Crystal	Symmetry	System	Functional	Result
AlCoMnNi	P4mm	+2.25% shear strain between [110] and [001]	GGA-PBEsol	mean NN distance 2.436 Å; minimum first-shell coordination distance d_min of Mn 2.423 Å; distance from manganese to the furthest atom in its first coordination sphere 2.887 Å
ClIn	-	sheet	GGA-PBE	mean NN distance 2.853 Å; thickness between the outermost atoms 3.400 Å; cell length a 4.433 Å; average distance from the Cl site to its 5 nearest neighbors 3.116 Å
NbS₂Se₂Sn	-	sheet	LDA	mean NN distance 2.497 Å; thickness between the outermost atoms 3.004 Å; cell length a 3.547 Å; lattice constant b 6.516 Å; average distance from the Nb site to its 6 nearest neighbors 2.519 Å
S₂SeSn₃	P3̄m1	on the lattice of Cd3S2Se	r²SCAN	mean NN distance 2.752 Å; average distance from the Sn site to its 6 nearest neighbors 2.766 Å